Computed values

Formula	Case	Method	Remark	Result
a free-standing (111) film of 5 cation layers cut from polar orthorhombic (Pca21) Hf0.5Zr0.5O2	polar axis c, Hf and Zr in alternate planes, with 1 H2O taken up on each face and 1 × (H⁺ taken off on the positive face and H⁺ added on the negative face) per 45 Å² cell	one-shot HSE06 on r2SCAN+rVV10 orbitals and geometries	not checked against measurements; sensitive to the arrangement of H; the k-mesh can miss a band edge	EA (bulk band edge, positive polar face) 1.94 eV; bulk-based EA of the negatively polarized surface 1.26 eV
free-standing (010) slab of polar orthorhombic (Pca21) HfO2 with 4 cation layers	without surface passivation, polar axis along [001]	r2SCAN+rVV10	not checked against measurements; it may have no barrier to the lower form; only metastable; the k-mesh can miss a band edge	E_vac − E_CBM(bulk) averaged over both faces 2.84 eV
a free-standing (001) film of 4 cation layers cut from polar orthorhombic (Pca21) ZrO2	polar axis c, with 2 H2O taken up on each face and 1 × (H⁺ taken off on the positive face and H⁺ added on the negative face) per 27 Å² cell	one-shot HSE06 on r2SCAN+rVV10 orbitals and geometries	not checked against measurements; sensitive to the arrangement of H; the k-mesh can miss a band edge	EA (bulk band edge, positive polar face) 1.24 eV; bulk-based EA of the negatively polarized surface 0.84 eV
free-standing (100) film of 6 cation layers cut from body-centred tetragonal (P42/mnm) AlN	clean slab, indexed to a 5.3 × 5.3 × 3.1 Å bulk cell	r2SCAN+rVV10	not checked against measurements; the k-mesh can miss a band edge	E_vac − E_CBM(bulk) averaged over both faces 1.72 eV
(001)-cut slab of θ-Al2O3 (C2/m) with 6 cationic layers and vacuum on both sides	2×1 slab supercell, top and bottom each binding 1 NH3 per 34 Å² cell, (hkl) in the 11.8 × 2.9 × 5.6 Å setting	one-shot HSE06 on r2SCAN+rVV10 orbitals and geometries	not checked against measurements; sensitive to the arrangement of H; the k-mesh can miss a band edge	E_vac − E_CBM(bulk) averaged over both faces 1.30 eV
a free-standing (10-10) film of 6 cation layers cut from wurtzite (P63mc) ZnO	2×1 cell, with 2 HCl taken up on each face per 34 Å² cell	r2SCAN+rVV10	not checked against measurements; sensitive to the arrangement of H; the k-mesh can miss a band edge	E_vac − E_CBM(bulk) averaged over both faces 6.44 eV
a free-standing (110) film of 4 cation layers cut from rutile (P42/mnm) TiO2	at -2% biaxial strain, bare	one-shot HSE06 on r2SCAN+rVV10 orbitals and geometries	not checked against measurements; one-shot gaps come out too wide in this compound; the k-mesh can miss a band edge	E_vac − E_CBM(bulk) averaged over both faces 4.55 eV
free-standing (01-11) film of 3 cation layers cut from hexagonal (P-3m1) La2O3	clean slab, indexed to a 3.9 × 3.9 × 6.1 Å bulk cell	HSE06 on r2SCAN+rVV10 geometries	not checked against measurements; the k-mesh can miss a band edge	E_vac − E_CBM(bulk) averaged over both faces 0.22 eV
a free-standing (100) film of 10 cation layers cut from rutile (P42/mnm) SnO2	bare	one-shot HSE06 on r2SCAN+rVV10 orbitals and geometries	not checked against measurements; a one-shot gap may be too wide; the k-mesh can miss a band edge	electron affinity χ (two-surface average) 6.26 eV; calculated band-gap energy (counting any surface states) 2.97 eV
a free-standing (100) film of 6 cation layers cut from cubic (fluorite, Fm-3m) CeO2	with 1 NH3 taken up on each face per 29 Å² cell	r2SCAN+rVV10	not checked against measurements; sensitive to the arrangement of H; the k-mesh can miss a band edge	E_vac − E_CBM(bulk) averaged over both faces 4.19 eV